Simulation summary

gaseous Ni(dmamp)⁻, anion of: (1-dimethylamino-2-methyl-2-propoxo)nickel
functional: ωB97M-V//ωB97X-D3(BJ)
remark: a ground state's spin is unsure
multiplicity of the electronic ground state: 3

gaseous Sb(SiMe3), name: (trimethylsilyl)antimony
functional: ωB97M-V//ωB97X-D3(BJ)
multiplicity of the electronic ground state: 3